compound, space group, functional, remark, magnetic moment [μB per atom]
LiYMgMoN4, "Pc, No. 7", r²SCAN, -, 0.00
KDyTe2, "R-3m, No. 166", r2SCAN+rVV10, 4f moments left out, 0.00
Na2GdYSe4, "R-3m, No. 166", r²SCAN, -, 0.00
YbMg8V3O12, "P-3m1, No. 164", r2SCAN+U, -, 0.00
CsBa2Bi2O7, "I4/mmm, No. 139", PBEsol, -, 0.00
ZnGa4As4S, "Imm2, No. 44", r²SCAN, -, 0.00
TbNi2Si2, "I4/mmm, No. 139", r²SCAN, 4f moments left out, 0.00
Ba3SnS, "Pnma, No. 62", r²SCAN, -, 0.00
LiTi2Te4, "P-3m1, No. 164", r2SCAN+rVV10, the magnetic order is undecided, 0.15
SrCaSn2O6, "Pmc2_1, No. 26", HSE06, -, 0.00
scheelite-type SrMoO4, "I4_1/a, No. 88", r2SCAN+U, -, 0.00
BaAu2O4, "I4_1/a, No. 88", B3LYP, -, 0.00
LiCa3Ni8O16, "Pm, No. 6", r²SCAN, -, 0.25
Cu2PaTe3, Cmcm, vdW-DF-cx, the magnetic order is undecided, 0.17
ZnF2, "P-3m1, No. 164", HSE06+D3, -, 0.00
Ta5Be12Bi28, "P3m1, No. 156", r²SCAN, -, 0.00